Zr2PdAu3 (P4mm) was studied in r2SCAN, where its enthalpy of formation equals -0.7 eV/atom. Within r2SCAN+rVV10, C12H14BrCuN2 (P-1) is found to have an enthalpy of formation of -0.1 eV/atom. MnAsS (Pmn21) was studied in r2SCAN, where its enthalpy of formation equals -0.5 eV/atom. Within r2SCAN+rVV10, US2Cl2 (C2/m) is found to have an enthalpy of formation of -1.7 eV/atom. Rb$_{3}$Ag$_{4}$Br$_{9}$ (R$\bar{3}$m, No. 166) was studied in r2SCAN+rVV10, where its enthalpy of formation equals -1.0 eV/atom. RbIBr$_{2}$ (P6$_{3}$/mmc, No. 194) was studied in r2SCAN+rVV10, where its enthalpy of formation equals -1.0 eV/atom. Within r2SCAN, K (Im$\bar{3}$m, No. 229) is found to have an enthalpy of formation of 0.0 eV/atom. Within r2SCAN, Mg2CuAg (P4/mmm) is found to have an enthalpy of formation of -0.1 eV/atom.